compound	case	theory	remark	core-level O 1s binding energy (from the vacuum level of the adsorbate-free surface, calibrated to one measured line) [eV]	core-level O 1s binding-energy shift (relative to the substrate's own line) [eV]
hydroxylated (001) surface of monoclinic HfO2 with 7.6 bridging OH groups per nm²	surface O atom (bonded to 2 Hf, and to Hf of the adsorbate; 0.1 Å below the adsorbate-free surface's top heavy atom; one of 2 alike) beside the adsorbed product of the step O-H* + O-Hf(C5H5)(NMe2)2* → (O)2Hf(C5H5)(NMe2)* + HNMe2 (earlier: HfCp(NMe2)3 binds at O-H and loses NMe2 as HNMe2), at a coverage of 0.95/nm²	HSE06 ΔSCF on r²SCAN+rVV10 geometries	its lab check passed, but had no case like this; the product may have lower forms	535.02	-0.29